Calculated properties

GGA-PBEsol gives RuCuAg (P3m1) a D(E) averaged from about 0.2 eV below to about 0.2 eV above E_F of 0.927 states/eV per atom, an average Fermi velocity of 3.774 10⁵ m/s, a Drude ħω_p (rms average over x, y and z) of 6.277 eV, a basal-plane Drude plasma energy ħω_p of 6.850 eV, an ω_p ∥ c of 4.936 eV and a (ρλ)_avg over directions of 6.750 10⁻¹⁶ Ω m².
Stillinger-Weber (force field) gives Cd7S5Se2 (I-4m2) a lowest ω_opt(Γ) (< 0 if imaginary) of 46.06 cm⁻¹.
optB86b-vdW predicts that Sn8NiCo (C222) has a calculated E_gap of 0.00 eV.
GGA-PBEsol predicts that Cu6SeS5 (Cm) (-0.8% biaxial strain in the (010) plane) has a calculated E_gap of 0.00 eV.
PBE+rVV10L predicts that MoSTe (P3m1) has a D(E) averaged from about 0.4 eV below to about 0.4 eV above E_F of 0.120 states/eV per atom.
DFT-LDA gives Li6O2ClBr (P4/mmm) (+1% biaxial strain in the (001) plane) a volume per atom of 11.3 Å³ per atom.
GGA-PBEsol gives Mg3SeTe2 (P3m1) (+0.5% biaxial strain in the (0001) plane) an elastic strain energy of 0.306 meV per atom and a mean in-plane stress (negative in compression) of 0.331 GPa.
PBE+D3 gives Sn3GeSi2N8 (Pm) an electron effective mass of 0.24 m0.
rSCAN predicts that Nb3AsP2 (Imm2) (remark: doubtful: it includes the strain energy of another functional's geometry) has a formation energy of -1.01 eV/atom.
PBE+D3(BJ) predicts that Al2AsSb (R3m) has a formation energy of -0.21 eV/atom.
GLLB-SC gives Zn2Cd3Mg3S8 (C2/m) (at 6 GPa) a hole effective mass (harmonic mean over directions) of 0.566 m0.
PBE+D3(BJ) predicts that Mo2Se3Te (P3m1) (+1.2% biaxial strain in the (0001) plane) (remark: doubtful: the gap is so narrow that the bands may be inverted) has a hole effective mass (harmonic mean over directions) of 1.105 m0.
GW (G₀W₀@PBE) predicts that h-BN-type MgO has a calculated smallest direct gap of 5.515 eV. Experimentally, MgO (Fm-3m) has a band gap of 8.0 eV (probably optical gap).
r2SCAN+D3(BJ) predicts that Mo4Se7Te (Cm) (uniaxial strain ε = +1% along [001]) has a hole effective mass (harmonic mean over directions) of 0.969 m0, an elastic strain energy of 0.984 meV per atom and a uniaxial tensile stress (negative in compression) of 1.601 GPa.
PET-OMAD-S (machine-learned potential) predicts that hcp Al (P63/mmc) has a lowest ω_opt(Γ) (< 0 if imaginary) of 145.4 cm⁻¹.
GGA-PBEsol predicts that δ′-Ti2N ((001) biaxial strain, ε = +3%) has an electronic DOS g(E_F) of 0.505 states/eV per atom, an elastic strain energy of 30.18 meV per atom and a mean in-plane stress (negative in compression) of 12.12 GPa.